Computed values

In₂Zn₁₅Ba₂ (R3̄m) / DFT (r2SCAN) / average QTAIM charge of Ba: 1.10 e / average QTAIM charge of Zn: -0.14 e / average QTAIM charge of In: -0.08 e
ScPdPtIn (F-43m) / DFT (r2SCAN) / average QTAIM charge of Sc: 1.67 e / average QTAIM charge of Pd: -0.78 e / average QTAIM charge of Pt: -1.44 e / average QTAIM charge of In: 0.55 e
Ni5As (Cmmm) / DFT (r2SCAN) / average QTAIM charge of Ni: 0.04 e / average QTAIM charge of As: -0.18 e
CaN₂Cl₂ (C2/m) / r²SCAN+rVV10 / average QTAIM charge of Ca: 1.60 e / average QTAIM charge of N: -0.01 e / average QTAIM charge of Cl: -0.79 e
Nb₄BSe₅ (C2/m) / DFT (r2SCAN) / average QTAIM charge of Nb: 1.49 e / average QTAIM charge of B: -1.71 e / average QTAIM charge of Se: -0.85 e
BiZrSr (P4/nmm) / r²SCAN+rVV10 / average QTAIM charge of Sr: 1.30 e / average QTAIM charge of Zr: 0.53 e / average QTAIM charge of Bi: -1.83 e
Al₈Rh₂Mn (Immm) / DFT (r2SCAN) / average QTAIM charge of Mn: -1.02 e / average QTAIM charge of Rh: -4.24 e / average QTAIM charge of Al: 1.19 e
Ni3GaSn5 (C2/m) / DFT (r2SCAN) / average QTAIM charge of Ni: -0.62 e / average QTAIM charge of Ga: 0.27 e / average QTAIM charge of Sn: 0.32 e
Mn₆La₄O₁₉ (I23) / r²SCAN+U / average QTAIM charge of La: 2.24 e / average QTAIM charge of Mn: 2.01 e / average QTAIM charge of O: -1.11 e
AuRb₄Br₇ (C2/m) / r²SCAN+rVV10 / average QTAIM charge of Rb: 0.85 e / average QTAIM charge of Au: 0.35 e / average QTAIM charge of Br: -0.54 e
Ru₂MgBa₃O₉ (P6₃/mmc) / DFT (r2SCAN) / average QTAIM charge of Ba: 1.61 e / average QTAIM charge of Mg: 1.77 e / average QTAIM charge of Ru: 2.02 e / average QTAIM charge of O: -1.18 e
ZnAg₃Na₃Cl₈ (R3̄m) / DFT (r2SCAN) / average QTAIM charge of Na: 0.88 e / average QTAIM charge of Ag: 0.63 e / average QTAIM charge of Zn: 1.23 e / average QTAIM charge of Cl: -0.72 e
La₂O₄ (C2/m) / DFT (r2SCAN) / average QTAIM charge of La: 2.13 e / average QTAIM charge of O: -1.07 e
IrNi₃La₂Si₄ (P4̄m2) / DFT (r2SCAN) / average QTAIM charge of La: 1.53 e / average QTAIM charge of Ni: -0.60 e / average QTAIM charge of Ir: -1.76 e / average QTAIM charge of Si: 0.12 e
C₈H₂₂Al₂F₂N₂O₈P₂ (P1̄) / r²SCAN+rVV10 / average QTAIM charge of F: -0.89 e
Ga₉Ca₃Ge₂ (Immm) / DFT (r2SCAN) / average QTAIM charge of Ca: 1.37 e / average QTAIM charge of Ga: -0.33 e / average QTAIM charge of Ge: -0.56 e